Simulation summary

crystal	space group	case	theory	remark	valence band maximum below the vacuum level [eV]
Ba2BiTaO6 (11-20)	R-3, rhombohedral	-	r²SCAN+rVV10	-	5.75
PbNi(BO3)2	R-3	(10-14) surface	r2SCAN	-	6.72
BaBr4 (010)	P-1, triclinic	-	r²SCAN+rVV10	-	7.08
PbMg3Ga8Sn4N16 (100)	I-4m2, tetragonal	-	r2SCAN	-	5.24
ScRhTe	F-43m	(110) surface	r²SCAN+rVV10	-	3.64
ordered In1.5Ga0.5O3 (111)	Ia-3, cubic	-	r2SCAN	-	6.41
RbNdS2 (10-14)	R-3m, rhombohedral	-	r²SCAN+rVV10	4f levels left out	4.79
CaNiGe2O6 (110)	C2/c, monoclinic	-	r²SCAN+U	-	7.13
CsHgBi	P63/mmc	(11-24) surface	RPBE	-	3.25
CoCN2 (cobalt carbodiimide)	P6_3/mmc, hexagonal	(10-10) facet	r2SCAN	-	5.25
olivine-type Ca2SiSe4 (100)	-	-	r2SCAN	-	5.75
KCuZnTe2 (001)	I-4m2, tetragonal	-	r²SCAN+rVV10	-	2.01